First-principles data

At the hybrid DFT (HSE06) level, an interstitial Li atom adjacent to a single vacancy in diamond cubic Si [Fd3̄m, No. 227] (charge +1, spin 1, about Cs symmetry, nucleus: Si with 4 Si at 2.35 to 2.36 Å, 3.66 Å from the atom with the most spin, mean of 2 alike) shows a net spin on the atom (in its Voronoi cell) of 0.035 electrons, a net s spin on the atom (in its PAW sphere) of 0.002 electrons, a net p spin on the atom (in its PAW sphere) of 0.014 electrons and a net d spin on the atom (in its PAW sphere) of 0.002 electrons.
At the PBEsol on HSE06 geometries level, an interstitial O atom adjacent to an interstitial H atom in zinc blende SiGe (an ordered alloy, charge 0, spin 1/2, about Cs symmetry, nucleus: Si with 1 H at 1.52 Å, 1 O at 1.63 Å and 2 Ge at 2.35 Å, 3.13 Å from the atom with the most spin) (remark: this charge is never the stable one) shows a net spin on the atom (in its Voronoi cell) of 0.036 electrons.
At the hybrid DFT (HSE06) level, an In-for-Hf substitution in monoclinic HfO₂ (charge +1, spin 1, about C1 symmetry, nucleus: Hf with 7 O at 2.04 to 2.20 Å, 2.14 Å from the atom with the most spin) (remark: a lower, rearranged state exists) shows a net spin on the atom (in its Voronoi cell) of -0.016 electrons, a net s spin on the atom (in its PAW sphere) of -0.001 electrons, a net p spin on the atom (in its PAW sphere) of -0.001 electrons and a net d spin on the atom (in its PAW sphere) of -0.016 electrons.
At the PBEsol on HSE06 geometries level, O on C's site next to O on C's site in 4H-SiC [P63mc] (4H polytype, charge +1, spin 1/2, on the hexagonal site of C and the hexagonal site of C, about C1 symmetry, nucleus: Si with 3 C at 1.86 to 1.93 Å and 1 Si at 2.36 Å, 3.25 Å from the atom with the most spin) (remark: this charge is never the stable one) shows a net spin on the atom (in its Voronoi cell) of 0.045 electrons.
At the r2SCAN on HSE06 geometries level, a vacancy on the P sublattice in zinc blende GaP [F4̄3m, No. 216] (charge 0, spin 1/2, about Cs symmetry, nucleus: Ga with 3 P at 2.35 to 2.41 Å, with the most spin, mean of 2 alike) (remark: this charge is never the stable one) shows a net spin on the atom (in its Voronoi cell) of 0.165 electrons.
According to DD-PBE0 on HSE06 geometries, substitutional N in diamond-cubic Ge [Fd3̄m, No. 227] (at the measured lattice, charge 0, spin 1/2, about C3v symmetry, nucleus: Ge with 4 Ge at 2.45 to 2.48 Å, 4.21 Å from the atom with the most spin, mean of 3 alike) (remark: probably depends on the cell's size; sensitive to the k-mesh) has a net spin on the atom (in its Voronoi cell) of 0.008 electrons.
At the DD-PBE0 on HSE06 geometries level, a N-for-O substitution in cassiterite (SnO₂) (charge +2, spin 1/2, about C1 symmetry, nucleus: Sn with 6 O at 2.01 to 2.20 Å, 2.93 Å from the atom with the most spin) (remark: this charge is never the stable one) shows a net spin on the atom (in its Voronoi cell) of 0.010 electrons.
At the PBEsol on HSE06 geometries level, an interstitial F atom adjacent to a Sn-for-Si substitution in quartz (SiO₂) [P3₂21, No. 154] (charge 0, spin 1/2, about C1 symmetry, nucleus: Si with 4 O at 1.60 to 1.62 Å, 3.81 Å from the atom with the most spin) (remark: HSE06, which gave the structure, may spread the hole too far) shows a net spin on the atom (in its Voronoi cell) of 0.000 electrons.
According to r2SCAN on HSE06 geometries, a vacancy on the Zn sublattice adjacent to a F-for-O substitution in wurtzite ZnO (charge 0, spin 1/2, about C1 symmetry, nucleus: F with 3 Zn at 2.04 to 2.06 Å, part of the defect, 3.65 Å from the atom with the most spin) has a net spin on the atom (in its Voronoi cell) of 0.000 electrons.
At the hybrid DFT (HSE06) level, an interstitial O atom adjacent to a Si antisite on the N site in β-Si₃N₄ (charge 0, spin 1/2, on the N site with 3 Si at a mean 1.74 Å, about C1 symmetry, nucleus: Si with 4 N at 1.72 to 1.82 Å, 3.0 Å from the atom with the most spin) (remark: this charge is never the stable one) shows a net spin on the atom (in its Voronoi cell) of 0.009 electrons, a net s spin on the atom (in its PAW sphere) of 0.002 electrons, a net p spin on the atom (in its PAW sphere) of 0.001 electrons and a net d spin on the atom (in its PAW sphere) of 0.001 electrons.
At the PBEsol on HSE06 geometries level, an interstitial H atom adjacent to a vacancy on the O sublattice in sinoite (Si₂N₂O) (charge -2, spin 1/2, about C1 symmetry, nucleus: Si with 3 N at 1.79 to 1.83 Å and 1 Si at 2.29 Å, 2.29 Å from the atom with the most spin) shows a net spin on the atom (in its Voronoi cell) of 0.219 electrons.
According to r2SCAN on HSE06 geometries, an interstitial H atom adjacent to an interstitial F atom in monoclinic ZrO₂ (charge -1, spin 1/2, about C1 symmetry, nucleus: Zr with 7 O at 2.05 to 2.28 Å, 5.74 Å from the atom with the most spin) (remark: this charge is never the stable one) has a net spin on the atom (in its Voronoi cell) of 0.007 electrons.
According to r2SCAN on HSE06 geometries, interstitial C in zinc-blende GaAs [F-43m] (charge +1, spin 1/2, about C2v symmetry, nucleus: C with 1 Ga at 1.90 Å and 2 As at 1.92 Å, part of the defect and with the most spin) has a net spin on the atom (in its Voronoi cell) of 0.693 electrons.
According to PBEsol on HSE06 geometries, a Cr-for-Ga substitution in beta-Ga₂O₃ (charge +1, spin 1, on the Ga site with 6 O at a mean 2.00 Å, about Cs symmetry, nucleus: Cr with 6 O at 1.85 to 2.02 Å, part of the defect and with the most spin) has a net spin on the atom (in its Voronoi cell) of 1.940 electrons.